r2SCAN meta-GGA gives cubic LiTaRuGe in F4̄3m, no. 216 (keeping the LiTaRuSi lattice) an average nearest-neighbour interatomic distance of 2.604 Å and an avg. NN distance at the Ge site (8 neighbors) of 2.604 Å.